Simulation summary

Compound	Space group	Theory	Result
orthorhombic antiperovskite Ca$_3$AsN	-	DFT-r2SCAN	theoretical band gap E$_g$ 1.26 eV
monoclinic ZrTe$_2$Se	P2$_1$/m	vdW-DF3-opt2	mass per unit volume 6.47 g/cm3; energy relative to the most stable decomposition products 41 meV per atom; N(E$_F$) 0.27 per eV per atom
cubic Li$_2$ZnAl	F-43m	r2SCAN+rVV10	net spin moment 0.00 μB per atom
monoclinic mercury(I) tungstate	P2/c	r2SCAN+rVV10	mass per unit volume 9.46 g/cm3; energy relative to the most stable decomposition products -19 meV per atom; E$_{coh}$ per atom 4.55 eV per atom